DFT results

Compound & Symmetry & Case & Functional & Remark & Result \\
\hline
0°-aligned MoS$_{2}$/MoS$_{2}$ bilayer (bottom layer AbA, top layer BcB) & - & 1 GPa pressure applied perpendicular to the layers, first letter is the lowest site, anion sites in capitals & HSE06 on r²SCAN+rVV10 geometries & not checked against measurements & absolute Γ-point VBM position (referenced to the vacuum above) -5.900 eV; wavefunction weight on layer 1 from the bottom at the valence band edge E$_{v}$ 47 %; wavefunction weight on layer 2 from the bottom at the valence band edge E$_{v}$ 53 %; CBM energy at the K point referenced to the top-surface vacuum level -4.293 eV; layer-resolved CBM weight (layer 1, numbered bottom to top) 100 %; layer-resolved CBM weight (layer 2, numbered bottom to top) 0.00 % \\
cyclo[CH$_{2}$CH$_{2}$CH$_{2}$CH$_{2}$CHCH]* → cyclo[CH$_{2}$CH$_{2}$CH$_{2}$CHCHCH]* + H* on Ru/Si-terminated CsCl-type RuSi(110) & - & - & rev-vdW-DF2 & this method missed its lab check & energy barrier for the surface reaction from the adsorbed initial state 0.83 eV; TS energy vs. gas-phase reactant -0.10 eV \\
P + Nb system (two neutral atoms in free space) & - & lowest-energy electronic solution found, vs. two non-interacting atoms & scalar-relativistic MP2 & not checked against measurements & V(r = 0.25 Å) 6855.8 eV; V(r = 0.3 Å) 4479.8 eV; V(r = 0.35 Å) 3102.4 eV; V(r = 0.4 Å) 2238.3 eV; V(r = 0.45 Å) 1613.1 eV; V(r = 0.5 Å) 1171.7 eV \\
(Zn, Ta)-codoped w-AlN with Zn on 33.3% and Ta on 16.7% of cation sites & - & cell relaxed to zero stress, single Al$_{24}$Zn$_{16}$Ta$_{8}$N$_{48}$ SQS, all units switched together via the layered hexagonal phase & DFT (PBEsol) & not checked against measurements & energy barrier to polarisation reversal, ΔE$_{b}$ 103.6 meV per formula unit; reaction energy of polarization switching, E$_{final}$ − E$_{initial}$, without dopant rearrangement -13.3 meV per formula unit; half the switched polarization along c 117.2 μC cm⁻² \\
a-InGaZnO (In:Ga:Zn = 1:1:4) & - & O atom (bonded to 1 In and 3 Zn; 3.63 Å from the defect) at interstitial H (charge -1; as H on metal; nearest metals Ga at 1.5 Å, In at 2.3 Å, Zn at 2.5 Å, Zn at 2.5 Å and Zn at 3.1 Å) & HSE06 on r²SCAN geometries & such values missed their lab check; a learned potential made the glass; usually not the lowest form at this charge; includes a lasting rearrangement of the glass & ¹⁷O quadrupole coupling constant (C_Q) -1.29 MHz \\
underdense amorphous InGaZnO$_{4}$ of density 5.24 g/cm³ & - & Zn atom (neighbours O at 1.96, 1.98 and 1.98 Å; nearest metal Zn at 2.94 Å; 1.77 Å from the defect) at an O vacancy (charge +1; the missing O was bonded to 2 Ga and 1 Zn; nearest metals Zn at 1.8 Å, Ga at 1.8 Å, Ga at 2.8 Å, Ga at 3.7 Å and In at 3.9 Å) & LAK on r²SCAN geometries & not checked against measurements; a learned potential made the glass; the isotropic part lacks core polarization; this form is never the stable one in HSE06 & A$_{iso}$(⁶⁷Zn) 77.0 MHz; smallest-magnitude ⁶⁷Zn A-tensor principal component 69.0 MHz; ⁶⁷Zn hyperfine coupling A$_{yy}$ (intermediate-magnitude principal value) 74.0 MHz; largest-magnitude ⁶⁷Zn A-tensor principal component 87.0 MHz \\
Ge-Ge scission by HF$_{2}$⁻(aq) (Ge model cluster: GeH$_{2}$(OH)-GeH$_{3}$) & - & with 3 extra water molecules treated explicitly, 1 mol L⁻¹ etchant, direct pathway involving no adduct & PBE0-D3(BJ)/SMD//B3LYP-D4 & this method missed its lab check; the vibrations don't confirm a saddle; ωB97M-V's barriers for Ge and SiGe are far above those from measured etch rates & Gibbs free energy barrier at 25 °C (largest rise from the reactants or any preceding minimum) 129.1 kJ/mol; per-bond log10 TST rate (rate in s⁻¹) for 1 M etchant at T = 25 °C -9.8 \\
gas-phase EI fragmentation pathway IrOF$_{2}$ + e⁻ → IrOF + F⁺ + 2e⁻ & - & - & B2GP-PLYP-D3(BJ)//ωB97X-D3(BJ) & not checked against measurements & E$_{th}$ (thermochemical, 0 K) 20.45 eV \\
gaseous HBr & - & name: hydrogen bromide & r²SCAN-D4//ωB97X-D3(BJ) & not checked against measurements & adiabatic IE 11.54 eV \\
non-crystalline Si$_{3}$N$_{4}$ with 4.3 surface NH$_{2}$ and 4.3 surface NH per square nanometer & - & N,N-dimethylaniline adsorbed, at a gas pressure of 10 Pa, in a 1.16 nm² simulation cell & transition-state theory on r²SCAN+rVV10 & not checked against measurements; one patch of a glass that a learned potential made; the reference surface relaxed to a lower form; the slab has a lower form & base-10 logarithm of the equilibrium fractional coverage of the intact adsorbate at 250 °C, without reactions -6.6 \\
Si & - & iron on a lattice site, total spin moment of 3 μB in the +1 charge state and 4 μB in the 0 charge state & DD-r²SCAN & the spin is unsure; such barriers missed their lab check, and real ones can be far lower & Marcus barrier for hole capture in charge state 0 0.01 eV \\
*SiBr$_{3}$ → *SiBr$_{2}$ + *Br over Mo(111) & - & - & rev-vdW-DF2 & this method missed its lab check & energy barrier for the surface reaction from the adsorbed initial state 0.13 eV \\
Ti + Ag system (two neutral atoms in free space) & - & lowest-lying state found, classical elastic scattering, repulsive part of the interaction, vs. relative kinetic energy & scalar-relativistic CCSD(T) & not checked against measurements; less sure, as one determinant describes the pair poorly & momentum-transfer cross section at 100 eV 4.04 Å²; momentum-transfer cross section at 300 eV 2.50 Å²; momentum-transfer cross section at 1000 eV 1.38 Å²; momentum-transfer cross section at 3000 eV 0.710 Å² \\
gaseous GeI2 & - & name: diiodogermylene & B2GP-PLYP-D3(BJ)//ωB97X-D3(BJ) & not checked against measurements & adiabatic IE 8.87 eV; adiabatic EA 1.82 eV \\
zinc-blende AlP & F-43m & interstitial N & hybrid DFT (HSE06) & a lower state may be missing; a charge may not be stable; this method missed its lab check & upper limit of the stable charge-state range 2 e \\
monoclinic O$_{2}$Zr & P2$_{1}$/c, no. 14 & fluorine interstitial adjacent to a hydrogen interstitial, charge +1, spin 1/2, about C1 symmetry, nucleus: Zr with 7 O at 2.06 to 2.27 Å, 3.06 Å from the atom with the most spin & r²SCAN on HSE06 geometries & the isotropic part lacks core polarization; in a test radical the isotropic part was over 25% off the all-electron value & ⁹¹Zr dipolar hyperfine term T (A∥ = a$_{iso}$ + 2T) -0.13 MHz \\